crystal & case & method & remark & result \\
\hline
a-SiCN:H with 39 at.% H (modeled as Si36N22C28H54) & reaction Si-N + NH3 → Si-NH2 + H-N of one molecule with one Si-N bond, at one 1.77 Å bond picked for a low transition state, with the attacked Si bonded to 2 N and 2 C, and the leaving N to 1 H and 2 Si at angles of 116° and 118° to the bond, with the molecule beside it, before it reacts & r2SCAN+rVV10 & the glass is a bond-switching model & Si–N distance for the scissile bond (attacked to departing atom) 1.76 Å; distance between the attacked Si and the N of the molecule 4.14 Å; r(N_mol···H_transferred) 1.02 Å; distance between the leaving N and the transferred H 3.76 Å \\
amorphous SiBCN containing 8 atomic percent hydrogen (modeled as Si28B24N54C8H10) & reaction Si-N + HF → Si-F + H-N of one molecule with one Si-N bond, at one 1.74 Å bond picked as typical, with the attacked Si bonded to 4 N, and the leaving N to 1 B and 2 Si at angles of 116° and 121° to the bond, with the molecule beside it, before it reacts & r2SCAN+rVV10 & the glass is a bond-switching model; other bonds change too & Si–N distance for the scissile bond (attacked to departing atom) 1.76 Å; distance between the attacked Si and the F of the molecule 2.48 Å; r(F_mol···H_transferred) 1.01 Å; distance between the leaving N and the transferred H 2.63 Å \\
amorphous SiOCN with 11% H (modelled as Si40O40N18C10H14) & reaction Si-N + HF → Si-F + H-N of one molecule with one Si-N bond, at one 1.72 Å bond picked as typical, with the attacked Si bonded to 2 O and 2 N, and the leaving N to 3 Si at angles of 118° and 118° to the bond, with the molecule beside it, before it reacts & r2SCAN+rVV10 & the glass is a bond-switching model & Si–N distance for the scissile bond (attacked to departing atom) 1.72 Å; distance between the attacked Si and the F of the molecule 4.23 Å; r(F_mol···H_transferred) 1.00 Å; distance between the leaving N and the transferred H 3.69 Å \\
a-SiN:H ([H] = 20 at.%, cell composition Si44N62H26) & reaction Si-N + CH3OH → Si-OCH3 + H-N of one molecule with one Si-N bond, at one 1.79 Å bond picked for a low transition state and for a low product, with the attacked Si bonded to 1 H and 3 N, and the leaving N to 1 H and 2 Si at angles of 109° and 136° to the bond, in the product & r2SCAN+rVV10 & the glass is a bond-switching model; the molecule falls apart with next to no barrier & Si–N distance for the scissile bond (attacked to departing atom) 2.60 Å; distance between the attacked Si and the O of the molecule 1.65 Å; r(O_mol···H_transferred) 2.69 Å; distance between the leaving N and the transferred H 1.02 Å \\